Calculated properties

Within DD-r2SCAN, a N interstitial defect in monoclinic gallium oxide (net spin 1 μB at charge 0 and 0 μB at charge -1, in a metastable form at charge 0) is found to have a mass-weighted displacement ΔQ between charge states 0 and -1 of 2.77 amu^½ Å and a max. atomic displacement, 0/-1 of 0.21 Å. Within rev-vdW-DF2, CH adsorbed on Si-terminated tetragonal MoSi2(112) (1.24 nm² cell) (remark: not checked against measurements; the surface itself rearranges) is found to have a mean reaction energy per adsorbate for forming the adlayer from CH4(g) and H2(g), at 4.8 nm⁻² of 1.04 eV, a mean reaction energy per adsorbate for forming the adlayer from CH4(g) and H2(g), at 6.5 nm⁻² of 1.08 eV, a mean reaction energy per adsorbate for forming the adlayer from CH4(g) and H2(g), at 8.1 nm⁻² of 1.14 eV, a mean reaction energy per adsorbate for forming the adlayer from CH4(g) and H2(g), at 10.5 nm⁻² of 1.32 eV and a mean reaction energy per adsorbate for forming the adlayer from CH4(g) and H2(g), at 12.1 nm⁻² of 1.53 eV. Within HSE06, P incorporated on the Si sublattice in low quartz (silica) (remark: the host's gap may be too narrow; this method missed its lab check) is found to have a (+/-) transition level above the valence band of 5.88 eV and a (+/-) transition level below the conduction band of 1.94 eV. The reaction Si-H + HF → Si-F + H2 of one molecule with one Si-H bond in silicon-rich hydrogenated amorphous silicon nitride (SiN:H) with 13% H (modelled as Si52N56H16) (at one 1.47 Å bond picked for a low transition state, with the attacked Si bonded to 1 H and 3 N, and the leaving H to 1 Si) was studied in r2SCAN+rVV10 (remark: the glass is a bond-switching model; the highest of 2 saddles; the H passes by way of another atom), where its zero-point correction to ETS, with the free gas and the empty glass as reference equals 0.05 eV. The complex formed by two interstitial carbon atoms in molybdenum (space group Im-3m, cubic) (108-site supercell, 2.45 Å apart, sharing 3 host neighbours, each C beside 6 Mo) was studied in RPBE on rescaled r2SCAN geometries (remark: not checked against measurements; the interaction reaches far, so further shells and periodic images may matter), where its binding energy (positive for attraction) equals -0.602 eV. Within harmonic transition-state theory on rev-vdW-DF2, the reaction Ru(C6H6)(chd)* + O* → Ru(cyclo[CH2CHCHCHCHCH])(C6H6)* + OH* on Ru(0001) precovered with 5.0 O per nm² (1.59 nm² cell, chd: 1,3-cyclohexadiene) (remark: this method missed its lab check on clean surfaces' barriers; may be too fast, as any rise to the separated fragments isn't counted) is found to have a log₁₀(k1/s⁻¹), forward step, per site with θ = 1 for each adsorbed reactant, T = 200 °C of -4.1, a log₁₀(k1/s⁻¹), forward step, per site with θ = 1 for each adsorbed reactant, T = 300 °C of -1.0 and a log₁₀(k1/s⁻¹), forward step, per site with θ = 1 for each adsorbed reactant, T = 400 °C of 1.1. Within rev-vdW-DF2, the reaction Rh(CH3C(O)CHC(CH2)O)(acac)2* → Rh(acac)2* + CH3C(O)CHC(CH2)O* on Rh(111) (acac: acetylacetonate) (remark: this method missed its lab check) is found to have a forward barrier Ea,fwd, referenced to the adsorbed reactant of 0.96 eV. Within RPBE//rev-vdW-DF2, the reaction Ti(CH3CH(CH3)O)4* → Ti(CH3CH(CH3)O)3* + CH3CH(CH3)O* on Al-terminated Al3Ti(110) (remark: this method puts whole depositions too far uphill) is found to have a reaction energy at infinite separation of the adsorbed species of -0.54 eV. the gas-phase dissociation BMe2(StBu)⁻ → BMe(StBu)⁻ + CH3 was studied in ωB97M-V//ωB97X-D3(BJ) (remark: not checked against measurements; the ion is at best metastable), where its ΔE of dissociation at 0 K equals 3.08 eV. Within LAK on r2SCAN geometries, an O atom (bonded to 2 In and 1 Zn at 1.99 to 2.12 Å) in amorphous indium zinc oxide with an atomic In:Zn ratio of 1:1 (defect-free, quenched sample 1) (remark: such values missed their lab check; a learned potential made the glass; the sign means little, as η is near 1) is found to have an oxygen-17 quadrupolar coupling C_Q of -3.27 MHz. An In atom (bonded to 6 O; 2.89 Å from the defect) at interstitial H (charge +1; as a hydroxyl; nearest metals Ga at 2.5 Å, Ga at 2.6 Å, Ga at 2.7 Å, In at 2.8 Å and Zn at 2.8 Å) in amorphous InGaZnO4 quenched at 270 K/ps was studied in r2SCAN (remark: such values missed their lab check, which had only other elements; a learned potential made the glass), where its ¹¹⁵In nuclear quadrupole coupling constant (C_Q) equals -272 MHz and its ηQ equals 0.52. Tetraisopropoxohafnium adsorbed on a full inhibitor layer of acetylacetone (enol) (bound by Hacac → C5H7O2* + ½ H2; 2.7 per nm²) on bare W(110) (1.48 nm² cell) was studied in transition-state theory on r2SCAN+rVV10 (remark: not checked against measurements; with estimated vibrations), where its activation energy for molecular desorption from the Arrhenius equation at 250 °C equals 0.81 eV, its log10 of the prefactor of molecular desorption in s⁻¹ at 250 °C equals 19.9, its log10 of the first-order rate constant for molecular desorption in s⁻¹ at 150 °C equals 10.2 and its log10 of the first-order rate constant for molecular desorption in s⁻¹ at 250 °C equals 12.1.